formula & space group & system & theory & remark & work function [eV] & experiment \\
\hline
MgTiAgTl & - & (110)-oriented slab, ~10 Å thick, outermost Tl replaced by Pb & DFT (PBE) & - & 3.98 & - \\
IrNiGaBi & No. 31 & (100) surface, 5.9 Å thick layer & DFT-LDA & - & 4.64 & - \\
Mn2NiAu & P4/mmm & (110) surface, 6.3 Å film & DFT-LDA & - & 4.57 & - \\
ZrTe$_2$ & No. 164 & atomically thin sheet, 1 monolayer & DFT-LDA & - & 5.08 & - \\
Ta2Mo2AsP3 & Cm & (010) surface, 8.3 Å film & DFT (PBEsol) & - & 4.70 & - \\
Al$_2$PAs & No. 166 & (11-20) surface, 9.1 Å thick layer & RPBE & - & 4.52 & - \\
FeAl & No. 221 & (110) surface, 16.3 Å thick layer & DFT (PBE) & - & 4.54 & - \\
rock-salt LaSb & - & (001) surface, 16.4 Å thick layer & r2SCAN+D4 & - & 3.86 & - \\
CuTe & No. 225 & (110) surface, 7.6 Å thick layer & DFT (PBEsol) & - & 4.80 & - \\
InGaTe$_2$ & - & lead atom occupying a gallium lattice site in a sheet, 1-in-9 replacement & PBE+D3(BJ) & - & 4.60 & - \\
TiMnGa2 & Pmmm & (110) surface, 6.6 Å film & DFT-LDA & - & 4.48 & - \\
BiRuO3 & R3c & (11-20) surface, 5.8 Å film & RPBE & - & 4.18 & - \\
epsilon-FeSi-type NiSi & - & (001) surface, 8.9 Å thick layer & r2SCAN+rVV10 & - & 4.86 & NiSi (Pnma): work function 4.82 eV \\
NbW$_2$S$_6$ & - & chlorine atom occupying a sulfur lattice site (next to 1 Nb and 2 W) in a sheet, 1-in-30 replacement & r2SCAN+D3(BJ) & doubtful & 5.89 & - \\
Pt$_2$GeSi & - & (010)-oriented slab, about 12 Å thick, orientation given in the ordered crystal's axes, with palladium in place of the outermost germanium & DFT (PBEsol) & - & 4.88 & - \\
TaRuN & P4/nmm & (100) surface, 7.6 Å film & DFT (PBE) & - & 4.30 & - \\
MgMnGe & No. 129 & (100) surface, 7.8 Å thick layer & DFT (PBE) & - & 4.19 & - \\
2H-NbS2 & P63/mmc & sheet, 4 layers & vdW-DF-C09 & - & 6.19 & - \\
corundum-type Ti$_2$O$_3$ & No. 167 & (0001) surface, 4.6 Å thick layer & WC & - & 3.15 & Ti2O3 (R-3c): work function 3.9 eV (single crystal, (10-12) face, UHV cleaved) \\
MgIn5 & P-62m & (10-10) surface, 15.1 Å film & r2SCAN meta-GGA & - & 3.96 & - \\
VSe2 & - & Nb substituting for V in a sheet, under +1.5% of biaxial strain in its plane, 25% Nb & DFT (PBE) & not the ground state; doubtful & 4.98 & - \\
LaAu & No. 63 & (010) surface, 11.4 Å thick layer & DFT (PBEsol) & - & 2.78 & - \\
WC-type WN & - & (11-20) surface, 10.0 Å thick layer & DFT (PBEsol) & - & 4.53 & WN (phase not stated): work function 5 eV (capacitor top electrode material) \\
NbPt$_2$Al$_3$ & No. 26 & (110) surface, 3.7 Å thick layer & DFT (PBEsol) & - & 4.21 & - \\